Formula, Space group, Method, Result
Ba₂PtTe, No. 225, derived from perturbation theory for the dielectric response (r²SCAN), largest principal refractive index 3.37; mean Born dynamical charge on Pt -2.58 e
Pt₅TlAs, No. 123, "r²SCAN, for the best-conducting or the mean polarisation", lowest plasmon energy for the most conductive or the average polarisation 20.02 eV